Q: What does r²SCAN+rVV10 give for CdIn$_{2}$Se$_{2}$S$_{2}$ (space group #5)?
A: The electron density-of-states effective mass is 0.18 m₀, the N$_{C}$ (300 K) is 1.9e+18 cm^-3, the spacing of the two lowest CBs is 1.67 eV, the m$_{h}$* is 0.72 m₀, the density of states effective mass of holes is 1.2 m₀ and the effective DOS N$_{v}$ (T = 300 K) is 3.1e+19 cm^-3.

Q: What does r²SCAN+U give for monoclinic NiO₆ReSr (space group C2, #5)?
A: The electron density-of-states effective mass is 3.1 m₀, the N$_{C}$ (300 K) is 1.3e+20 cm^-3, the energy of the next same-spin conduction band above the lowest conduction band is 1.03 eV, the separation between the spin-up and spin-down conduction band minima is 0.79 eV, the m$_{h}$* is 6.3 m₀ and the density of states effective mass of holes is 6.1 m₀.

Q: What does r²SCAN+rVV10 give for KInBrCl (space group P4mm)?
A: The electron density-of-states effective mass is 0.68 m₀, the N$_{C}$ (300 K) is 1.4e+19 cm^-3, the spacing of the two lowest CBs is 0.67 eV, the m$_{h}$* is 0.35 m₀, the density of states effective mass of holes is 0.55 m₀ and the effective DOS N$_{v}$ (T = 300 K) is 1e+19 cm^-3.

Q: What does r²SCAN+rVV10 give for RhPCl2 (space group P3m1)?
A: The electron density-of-states effective mass is 1.1 m₀, the N$_{C}$ (300 K) is 2.7e+19 cm^-3, the spacing of the two lowest CBs is 0.92 eV, the m$_{h}$* is 2.3 m₀, the density of states effective mass of holes is 7.5 m₀ and the effective DOS N$_{v}$ (T = 300 K) is 5.1e+20 cm^-3.